Calculated properties

Calculations on the Al-Nb pair (Al_Hf–Nb_Hf) in baddeleyite-type hafnia (charge -1, spin 1/2, about C1 symmetry, nucleus: O with 1 Nb at 2.03 Å and 2 Hf at 2.08 to 2.10 Å, 2.03 Å from the atom with the most spin) with HSE yield a principal component of A(¹⁷O) with the smallest absolute value of -6.43 MHz, an intermediate-magnitude principal value of the ¹⁷O hyperfine tensor of 6.65 MHz, a ¹⁷O A-tensor eigenvalue of largest magnitude of 7.33 MHz and an A_iso^core(¹⁷O) of 1.62 MHz. With r²SCAN, we obtain for a Ga atom (bonded to 4 O; 3.87 Å from the defect) at an O vacancy holding one H (charge -1; as H on metal; the missing O was bonded to 3 Ga; nearest metals Ga at 1.7 Å, Ga at 1.7 Å, Ga at 2.0 Å, Ga at 3.3 Å and Ga at 3.3 Å) in amorphous Ga2O3 (remark: not checked against measurements; a learned potential made the glass; metals trap two of the electrons; without the cell's charged background, about 0.2 eV higher per unit of positive charge; with the core hole its sign may differ) a Ga 1s binding energy shift in the initial-state approximation, relative to the Ga mean in the pristine film of -0.04 eV and a Ga 1s binding energy shift in the initial-state approximation, relative to the same atom without the defect of 0.01 eV. Calculations on the ligand transfer O* + Hhfac → O-H* + hfac*, which hands hfac to a top Ti atom (originally bonded to 5 O) on adsorbate-free rutile-type TiO2(110) (1.15 nm² supercell) with HSE06-D3(BJ)//r2SCAN+rVV10 (remark: not checked against measurements; sensitive to the slab's thickness) yield an activation energy from the adsorbed state of 0.23 eV, a transition-state energy relative to the separated reactants of -0.97 eV, a reverse activation barrier, Ea,rev of 0.35 eV and an effective barrier, defined as the largest rise from any state to a later state of 0.23 eV. With HSE06+D3(BJ)//r2SCAN+rVV10, we obtain for W_4 on clean hexagonal La2O3(0001) (adsorbed without reacting with the surface) (remark: the same calculation in r2SCAN+rVV10 missed its lab check) an energy difference between heaped or upright and flat-lying structures (former minus latter) of 0.84 eV.